DFT results

[PBEsol ΔSCF on r²SCAN+rVV10 geometries] bare (110) face of InP, surface In atom (bonded to 2 P, and to N of the adsorbate; 0.7 Å below the adsorbate-free surface's top heavy atom) beside reacted NF3 (split into N (on In and P), 2 × F (on P) and F (on In)), adsorption density 0.68 nm⁻² (remark: its lab check passed, but had no case like this; other products may be lower): indium 3d5/2 core-electron binding energy shift (ΔCEBE) from the same level in the substrate = 0.70 eV
[r²SCAN ΔSCF on r²SCAN+rVV10 geometries] hydroxyl-terminated bixbyite In₂O₃(111) with 3.4 bridging OH groups per square nanometer, surface In atom (bonded to 5 O, and to O of the adsorbate; 1.4 Å below the adsorbate-free surface's top heavy atom; one of 2 alike) beside the adsorbed product of the step OH* + EtOH → OEt* + H2O, adsorption density 0.56 nm⁻² (remark: the product may have lower forms): indium 3d5/2 core-electron binding energy shift (ΔCEBE) from the same level in the substrate = 0.19 eV, In 3d5/2 XPS shift due to initial-state effects, measured from the substrate's own peak = 0.11 eV, In 3d5/2 XPS shift due to final-state effects, measured from the substrate's own peak = 0.08 eV